Calculated properties

CaCu4P2 [R-3m], +0.5% biaxial strain in the (0001) plane by PBEsol -> density of states within about 0.2 eV of the Fermi energy 0.207 states/eV per atom, elastic strain energy 0.595 meV atom⁻¹, mean biaxial stress (tension positive) 1.322 GPa
monoclinic ordered CaCu₂Te₁.₅Se₀.₅ [Cm], 1.5 GPa by SevenNet-l3i5 (machine-learned potential) (remark: without LO-TO splitting) -> highest-frequency Γ mode without LO–TO splitting 202 cm⁻¹
tetragonal MgS [P4₂/mnm], under biaxial strain of +2% in the (110) plane by r2SCAN -> lowest zone-centre optic mode frequency (negative when imaginary) 64.08 cm⁻¹, κ_l,avg (300 K) 21.85 W/(m·K), basal-plane (⊥ c) lattice thermal conductivity at room temperature 19.03 W/(m·K), lattice thermal conductivity κ_L along c at room temperature 27.49 W/(m·K), Tr(κ_L)/3 at room temperature with zero isotopic mass variance 22.66 W/(m·K)
trigonal BaSi₂ by r2SCAN -> density of states within about 0.2 eV of the Fermi energy 0.284 states/eV per atom, Fermi-surface average of v_F 5.646 10⁵ m/s
tetragonal NiRu₂W [I4/mmm], in the WCo₂Ni lattice by PBEsol -> lowest zone-centre optic mode frequency (negative when imaginary) 221.1 cm⁻¹
Li2CaMgBr4Cl2 [P1], -2% uniaxial strain along [010] by r2SCAN -> computed band-gap energy 5.49 eV
monoclinic OsCs₂O₂F₄ [C2/m], uniaxially strained by -2.4% along [001] by r2SCAN -> cell volume per atom 18.6 A^3/atom
Si3GeSn2 [I-4m2], +3% biaxial strain in the (001) plane, other dimensions held by r2SCAN -> elastic strain energy 20.62 meV atom⁻¹, mean biaxial stress (tension positive) 4.176 GPa
BeHg3Te4 [I-42m] by HSE06 -> unit cell dimension a 6.325 Å, cell parameter along the c axis 12.58 Å, theoretical density 7.400 g cm⁻³, average nearest-neighbour interatomic distance 2.602 Å
orthorhombic ordered Sn₀.₅Ge₀.₂₅Si₀.₂₅ [Pmm2], +1.5% (001) biaxial strain, out-of-plane dimension fixed by r2SCAN+D3(BJ) -> density of states within about 0.2 eV of the Fermi energy 0.038 states/eV per atom, elastic strain energy 4.992 meV atom⁻¹, mean biaxial stress (tension positive) 1.865 GPa
CaCuSn [P4/nmm] by HSE06 -> enthalpy of formation -0.45 eV/atom
tetragonal Ni₂VSi₂ [I4/mmm] by HSE06 -> enthalpy of formation -0.49 eV/atom